Within r²SCAN molecular dynamics, one impact of a neutral 25 eV He atom on bare Si(100) p(2x2) slab with tilted dimers (normal incidence, impact parameters 1.79 Å to top-layer Si and 0.84 Å to Si at depth 1.4 Å, slab at 0 K, depth measured from the topmost host atom, positive inward) (remark: one trajectory, not a mean) is found to have an instantaneous separation r between the projectile and its nearest neighbour at 0.4 fs of 3.01 Å, an instantaneous separation r between the projectile and its nearest neighbour at 2.3 fs of 2.52 Å, an instantaneous separation r between the projectile and its nearest neighbour at 4.1 fs of 2.12 Å, an instantaneous separation r between the projectile and its nearest neighbour at 6.1 fs of 1.88 Å, an instantaneous separation r between the projectile and its nearest neighbour at 8.1 fs of 1.53 Å and an instantaneous separation r between the projectile and its nearest neighbour at 10.1 fs of 1.15 Å.
Within scalar-relativistic PBE0, a two-atom system of uncharged Be and K in free space (lowest potential curve found, separated-atom asymptote set to zero) (remark: not checked against measurements) is found to have a pair interaction energy at an interatomic distance of 2.2 Å of 1.162 eV, a pair interaction energy at an interatomic distance of 2.4 Å of 0.651 eV, a pair interaction energy at an interatomic distance of 2.6 Å of 0.226 eV, a pair interaction energy at an interatomic distance of 2.8 Å of -0.067 eV and a pair interaction energy at an interatomic distance of 3 Å of -0.222 eV.
Within PBEsol on HSE06 geometries, a Si dangling bond (backed by three O) (charge +1; 1.5 Å into the amorphous SiO2 from the interface; nearest its centre are Si at 0.0 Å, O at 1.6 Å and O at 1.6 Å) in a stack of atomistic model 2 of SiO2 on the (001) surface of silicon (remark: atoms' shifts narrowly missed their lab check; one small model of the interface) is found to have an initial-state shift in the 2p binding energy of one silicon atom caused by the defect centered 3.1 Å away of 0.47 eV, an initial-state shift in the 1s binding energy of one oxygen atom caused by the defect centered 3.2 Å away of 0.54 eV, an initial-state shift in the 2p binding energy of one silicon atom caused by the defect centered 3.4 Å away of 1.19 eV, a defect-induced ΔEB(O 1s) (initial state, averaged over 2 atoms 3.5 Å from the defect center) of 0.49 eV, an initial-state shift in the 1s binding energy of one oxygen atom caused by the defect centered 3.6 Å away of 1.04 eV and an initial-state shift in the 1s binding energy of one oxygen atom caused by the defect centered 3.7 Å away of 0.73 eV.
Within r²SCAN+rVV10, La-doped monoclinic HfO2 (P21/c) with La on 6.25% of cation sites and charge-compensating vacancies on 1.56% of O sites (in-plane lattice fixed to the polar phase's (001) plane at +2% biaxial strain, most stable orientation of this phase, one Hf30La2O63 special quasirandom structure) is found to have a Q_Bader(La), mean of 2.14 e, a Q_Bader(Hf), mean of 2.72 e and a Q_Bader(O), mean of -1.36 e.
Within LC-ωPBE-D3(BJ)/SMD//B3LYP-D4, cleavage of the Si–O bond by the oxygen atom of NH2OH in a Si(OH)2F-OSiH3 cluster representing SiO2 in water (1 M etchant, 3 more waters treated explicitly, associative channel) (remark: this method missed its lab check) is found to have a Gibbs free energy barrier at 25 °C (largest rise from the reactants or any preceding minimum) of 80.6 kJ mol⁻¹ and a log10 of the pseudo-first-order Eyring rate constant per bond in s⁻¹ at 25 °C and 1 mol/L etchant of -1.3.
gaseous Ru(allyl)I(CO) (name: (allyl)(carbonyl)iodoruthenium) was studied in r²SCAN-D4//ωB97X-D3(BJ) (remark: not checked against measurements), where its IP_vert equals 8.15 eV, its IE_ad equals 7.93 eV and its adiabatic electron affinity (AEA) equals 1.83 eV.
A Hf atom (bonded to 6 O at 2.02 to 2.22 Å and 1 N at 2.59 Å; bonded to the added O; 2.6 Å into the monoclinic HfO2(010) from the electrode's outer plane) at interstitial O (2.1 Å into the monoclinic HfO2(010) from the electrode's outer plane) in a stack of monoclinic HfO2(010) between TiN(001) electrodes was studied in PBEsol ΔSCF on r²SCAN geometries (remark: atoms' shifts narrowly missed their lab check; one small model of the interface; the stack has a lower, rebuilt form; includes a wider rearrangement of the stack; atoms move off their sites; a final state screened by an electron from the metal, up to 1 eV under the poorly screened one; the oxide's binding energies are probably too high), where its Hf 4f binding-energy shift from gaseous HfF4 (Fermi-level reference for the solid, vacuum-level reference for the gas) equals -8.13 eV.
Within PBEsol + Landauer transport, the MnP-type NiSi(010) / about 5 Å of melt-quenched TiN / MnP-type NiSi(010) junction (best of 3 small samples by total energy, bottom/middle/top order, close-packed rows ∥ close-packed rows) (remark: the same calculation in r2SCAN missed its lab check on sharp joins of pure metals; a learned potential made the glass; the film has reacted with the leads) is found to have a Sharvin-corrected specific resistance of 4.06 fΩ m², a ⟨R⟩, average electron reflection probability of 70.0 % and an areal Landauer conductance of 0.1726 ×10¹⁵ S/m².
Within CCSD(T)//PBE0-D3(BJ), the gas-phase reaction SbH2Cl → SbH2 + Cl is found to have a bond dissociation enthalpy, ΔH_298 of 307.1 kJ mol⁻¹.
Within GGA-PBEsol, perovskite-phase BaTiO3 with 1 titanium substituted for barium and 1 barium vacancy for every 8 formula units (Pm-symmetry configuration, lowest in energy of those found, stress σ = 0, pseudocubic directions with c ≥ b ≥ a) (remark: not checked against measurements) is found to have a cell length a of 3.848 Å, a unit-cell dimension b of 3.860 Å, a c of 4.338 Å, a V/f.u. of 64.42 Å3, an average M–X–M angle between connected octahedra of 160.3 ° and a max. cell-angle deviation from 90° of 1.8 °.
Within r²SCAN with a full core hole, an O atom (neighbours Ga at 1.80 Å (which has 4 O), In at 2.14 Å (6 O), In at 2.22 Å (6 O)) in amorphous oxide of In and Ga in the atomic ratio 1:1 (pristine, quenched model 4, 1 eV broadening, energies calibrated against the measured ZnO peak) (remark: not checked against measurements; a learned potential made the glass) is found to have a maximum cross-section σ_max of the 1st of 4 O K-edge absorption peaks of 1.05 Mb, a σ_peak (O K-edge, 2nd of 4 peaks) of 0.80 Mb, a σ_abs at the 3rd of 4 O K-edge peaks of 0.68 Mb and a cross section at the 4th of 4 maxima in the O K-edge XANES of 0.44 Mb.
The reaction C5H13O3Si* + H2 → C5H14O3Si + H* at a full inhibitor layer of trimethoxy(propyl)silane (bound by Si(nPr)(OMe)3 + H* → SiC5H13O2* + CH4O; 2.5 per nm²) on amorphous HfO2 with 6.7 OH per nm² (1.19 nm² cell) was studied in optB88-vdW//r²SCAN+rVV10 (remark: r2SCAN+rVV10 missed its lab check on layers' densities and losses; one patch of a glass that a learned potential made; the reference surface relaxed to a lower form), where its final-state energy with products adsorbed, relative to reactants at infinite separation equals 1.62 eV, its ΔEr for non-interacting reactants going to non-interacting products equals 2.90 eV and its by-product desorption energy equals 1.28 eV.
Within r²SCAN with semicore states, an O atom (bonded to 4 Zn at 1.96 to 2.00 Å) in amorphous InGaZnO4 (defect-free, quenched sample 8) (remark: such values missed their lab check; a learned potential made the glass) is found to have an electric quadrupole coupling constant C_Q of the O-17 nucleus of 1.59 MHz.
An In atom (neighbours O at 2.07, 2.09, 2.19, 2.27 and 2.32 Å; nearest metal Ga at 2.97 Å; 2.39 Å from the defect) at an O vacancy holding one H (charge 0; as H on metal; the missing O was bonded to 3 In and 1 Zn; nearest metals In at 1.8 Å, Zn at 2.1 Å, In at 2.2 Å, In at 2.4 Å and Ga at 3.3 Å) in a-InGaZnO (In:Ga:Zn = 2:1:1) was studied in r²SCAN (remark: not checked against measurements; a learned potential made the glass; it may ionize in a larger cell; this method's Ga and In couplings were 30 to 70% too small in two measured radicals; the isotropic part lacks core polarization; this form is never the stable one in HSE06), where its a_iso(¹¹⁵In) equals 1932 MHz, its principal ¹¹⁵In hyperfine coupling constant of least magnitude equals 1876 MHz, its ¹¹⁵In HFCC (intermediate-magnitude principal component) equals 1880 MHz and its largest-magnitude principal value of the ¹¹⁵In hyperfine tensor equals 2039 MHz.
one F atom replacing one O atom in amorphous In-Ga-Zn oxide (In:Ga:Zn atomic ratio 1:1:2) (O site with bonds of 1.92 Å to Ga, 1.94 and 2.03 Å to Zn and 2.20 Å to In before substitution) was studied in HSE (remark: a learned potential made the glass; not checked against measurements; one site in one model; the ion has left its site, so it's more like an interstitial near a neutral vacancy; includes a lasting rearrangement of the glass), where its trap depth Ec − Et (1+/1-) equals -0.69 eV.
Within RPBE//rev-vdW-DF2, IrCl adsorbed on Ir(111) (remark: the same calculation in rev-vdW-DF2 missed its lab check) is found to have a formation energy referenced to solid Ir and gas-phase HCl and H2 of 0.11 eV.